Calculated properties

| Crystal | Case | Method | Result |
|---|---|---|---|
| gaseous InH(NH3)⁺ | doublet, cation of: amminehydridoindium | ωB97X-D3(BJ) | zero-point energy 1.163 eV; lowest harmonic wavenumber 30 cm-1; highest harmonic wavenumber 3575 cm-1 |
| gaseous Al(NMe2) | name: (dimethylamido)aluminium | ωB97X-D3(BJ) | zero-point energy 2.231 eV |